Computed values

| crystal | space group | case | functional | remark | result |
|---|---|---|---|---|---|
| initially clean Mo(110) after adsorption of 10.7 Br atoms per nm² | - | removal of one surface atom as MoBr(g), 0.84 nm² cell | r2SCAN+rVV10 | not checked against measurements; an upper bound | lowest removal energy found among the sites, with any ligands supplied by the surface 5.59 eV |
| Si(100)-(2×1), with one H on each dimer atom, then modified (H replaced by Cl: 3.4 per nm²) | - | recoil ejection of SiCl from the surface, kick along the outward normal to the group SiCl as a whole, which has 3 Si-Si bonds to the surface and whose Si lies 1.96 Å below the highest atom, 1.18 nm² cell at 0 K, one trajectory after a recoil of 10.13 eV | r2SCAN molecular dynamics | - | restoring force on SiCl at 9.46 fs 3.53 eV/Å; restoring force on SiCl at 19.61 fs 4.85 eV/Å; restoring force on SiCl at 32.69 fs 3.81 eV/Å; restoring force on SiCl at 47.8 fs 1.93 eV/Å; restoring force on SiCl at 65.4 fs 1.69 eV/Å; restoring force on SiCl at 85.2 fs 1.22 eV/Å |
| TaCl5 on β-Si3N4(0001) with 6.0 F and 6.0 NH per nm² | - | coverage 0.67 per nm², intact | r2SCAN+rVV10 | - | E_def(surface) 0.07 eV; adsorbate strain energy (distortion/interaction analysis) 0.23 eV; interaction energy of adsorbate and substrate frozen in their adsorbed geometries -1.06 eV; ΔE_c,nl on adsorption (nonlocal dispersion term) -0.47 eV; change in zero-point energy upon adsorption 0.02 eV; top harmonic vibrational wavenumber of the adsorbate 420 1/cm |
| zinc blende Al0.83Sc0.17N with Ga on 16.7% of the cation sites | - | stress-free, one quasi-random Al32Sc8Ga8N48 cell | r2SCAN+rVV10 | - | a lattice parameter 4.469 Å |
| pair of neutral Ca and Se atoms in vacuum | - | lowest electronic state found, relative to the separate atoms | scalar-relativistic CCSD(T) | not checked against measurements | energy relative to the separated atoms at R = 1.6 Å 10.96 eV; energy relative to the separated atoms at R = 1.8 Å 3.380 eV; energy relative to the separated atoms at R = 2 Å -0.463 eV; energy relative to the separated atoms at R = 2.2 Å -2.178 eV |
| the gas-phase reaction ZrBr3 → ZrBr2 + Br | - | - | CCSD(T)//PBE0-D3(BJ) | not checked against measurements; a ground state's spin is unsure | enthalpy of bond dissociation at 298 K 445.3 kJ/mol |
| Ru(0001), with a quarter layer of O in hcp hollows (2×2) | - | Ru atom (bonded to 10 C) of intact adsorbed (2,4-dimethylpentadienyl)(ethylcyclopentadienyl)ruthenium, coverage 0.99 per nm² | r2SCAN on r2SCAN+rVV10 geometries | - | ground-state partial charge on Ru from Bader analysis 0.69 e; Bader charge of Ru with the core hole (hole charge included) 0.38 e; number of electrons gained by the adsorbate on core-hole formation from Bader analysis, which overestimates the charge transfer 0.76 |
| amorphous Ga2O3 | - | Ga atom (neighbours O at 1.85, 1.90 and 1.93 Å; H at 1.76 Å; nearest metal Ga at 2.89 Å; 1.75 Å from the defect) at an O vacancy holding one H (charge 0; as H on metal; the missing O was bonded to 3 Ga; nearest metals Ga at 1.7 Å, Ga at 1.8 Å, Ga at 2.1 Å, Ga at 3.4 Å and Ga at 3.4 Å) | r²SCAN | not checked against measurements; a learned potential made the glass; this method's Ga and In couplings were 30 to 70% too small in two measured radicals; the isotropic part lacks core polarization; this form is never the stable one in HSE06 | isotropic ⁶⁹Ga hyperfine interaction A_iso 491 MHz; ⁶⁹Ga principal HFCC (smallest in magnitude) 465 MHz; intermediate-magnitude principal component of the gallium-69 hyperfine interaction 467 MHz; ⁶⁹Ga hyperfine coupling A_zz (largest-magnitude principal value) 541 MHz |
| the fcc Rh(111) / 7.1 Si atoms per nm² / fcc Rh(111) junction | - | listed from the bottom up, close-packed rows parallel, the two leads aligned | GGA-PBEsol | the same calculation in r2SCAN missed its lab check; an idealized interface; the parted faces rebuild | work of separation for the easiest cleavage plane 4.34 J/m² |
| InGaZnO4 | P2/m | F on O's site next to N on O's site, Ga and Zn ordered in rows, charge +1, spin 1/2, on the O site with 2 Ga and 2 Zn at a mean 2.03 Å and the O site with 3 In and 1 Zn at a mean 2.12 Å, about Cs symmetry, nucleus: F with 1 Zn at 2.20 Å and 3 In at 2.29 to 2.30 Å, part of the defect, 2.86 Å from the atom with the most spin | HSE06 | in a test radical the isotropic part was over 25% off the all-electron value | ¹⁹F isotropic hfc constant 18.6 MHz; ¹⁹F dipolar hyperfine coupling T (A∥ = A_iso + 2T) 13.7 MHz |
| AlN(10-10), with one F on each top Al and one H on each top N, after adsorbing 4.3 HF per nm² | - | 0.93 nm² cell | rev-vdW-DF2//r2SCAN+rVV10 | a rebuilt layer, which a real surface needn't reach | surface-modification-induced change in vacuum level relative to the electrostatic potential at the slab center -0.80 eV |
| monoclinic HfO2 | P21/c | Ag migration by the interstitial mechanism, path: the lowest for long-range travel, charge +1 | HSE06 | not checked against measurements | E_m 2.58 eV |
| N-on-S substitutional defect in unsupported monolayer 2H-WS2 subjected to 2% equibiaxial compression | - | - | rev-vdW-DF2 | - | stable charge state at midgap Fermi level -1 e |
| a single Ir adatom on Ta(110) under 1.5% of biaxial tension | - | - | RPBE | the same calculation in r2SCAN+rVV10 missed its lab check on metal adatoms | adsorption energy relative to the free atom (negative = bound) -7.630 eV |
| a-InGaZnO (In:Ga:Zn = 1:4:1) | - | O atom (bonded to 2 Ga and 2 Zn; 2.44 Å from the defect) at an O vacancy holding one H (charge -1; as H on metal; the missing O was bonded to 3 Ga; nearest metals Ga at 1.8 Å, Ga at 2.0 Å, Ga at 2.3 Å, In at 2.8 Å and Ga at 2.9 Å) | LAK on r2SCAN geometries | such values missed their lab check; a learned potential made the glass; metals trap two of the electrons, and in HSE06 such forms are almost never as stable as charge +1; includes a lasting rearrangement of the glass | ¹⁷O quadrupole coupling constant (C_Q) -2.36 MHz |
| α-cristobalite SiO2(101) with an F coverage of 4.9 nm⁻² | - | ligand transfer F* + Si(CH3)3(NMe2) → NMe2* + SiF(CH3)3, which hands NMe2 to a top Si atom (originally bonded to 3 O and 1 F), 1.63 nm² cell | RPBE//r2SCAN+rVV10 | r2SCAN+rVV10 missed its lab check on barriers; this method's largest rise lies between other states | intrinsic barrier from the adsorbed state 1.32 eV; transition state energy with respect to the separated reactants 2.23 eV; E_a,rev (from the adsorbed products) 2.14 eV; effective activation energy E_a,eff (largest uphill climb from any state to a later one, desorption included) 2.23 eV |